The bound He–vacancy pair, with the vacancy on the Al site, in AlIr [Pm-3m] was studied in PBEsol on rescaled r2SCAN geometries (remark: not checked against measurements; the real crystal is probably full of vacancies, unlike this ideal one), where its log10 of the vacancies per host atom needed to trap half of the He (100 °C) equals -55.7, its log10 of the vacancies per host atom needed to trap half of the He (400 °C) equals -30.7 and its log10 of the vacancies per host atom needed to trap half of the He (800 °C) equals -19.1.

Within DFT-r2SCAN, He trapped at a vacancy in Ta [Im-3m] (remark: not checked against measurements) is found to have a log10 of the vacancies per host atom needed to trap half of the He (100 °C) of -20.5, a log10 of the vacancies per host atom needed to trap half of the He (400 °C) of -11.4 and a log10 of the vacancies per host atom needed to trap half of the He (800 °C) of -7.2.